Simulation summary

## amorphous InGaZnO4 of low density (5.24 g/cm³), Zn atom (bonded to 3 O; to 4 O without the defect; 2.18 Å from the defect) at an O vacancy (charge 0; the missing O was bonded to 2 Ga and 1 Zn; nearest metals Ga at 1.4 Å, Ga at 1.6 Å, Zn at 2.2 Å, Ga at 3.3 Å and In at 3.3 Å)
LAK on r²SCAN geometries results
remark: such values missed their lab check; a learned potential made the glass
⁶⁷Zn C_Q: 46.6 MHz